* YMg3Pt12 (space group P4/mmm): r2SCAN wavelength (dip in reflectance) 650 nm, reflectance (dip in reflectance) 55 %
* Li4MnO4 (space group P-1): r2SCAN+U electron mass (at 5° from a) 0.71 m_e, electron mass (at 5° from the normal to the ab plane) 2.1 m_e
* TlAg2TcBr8 (space group P-1): r2SCAN+rVV10 mean Bader charge (Tl) 0.88 e, mean Bader charge (Ag) 0.53 e, mean Bader charge (Tc) 1.38 e, mean Bader charge (Br) -0.41 e
* Ti6Rh5Cu (space group Immm): r2SCAN plasma frequency 3.48 eV, rms Fermi velocity 2.64 ×10⁵ m/s, resistivity times mean free path 12.6 ×10⁻¹⁶ Ω m², lowest plasma frequency 2.79 eV, highest plasma frequency 4.45 eV, resistivity times mean free path along best axis 8.32 ×10⁻¹⁶ Ω m²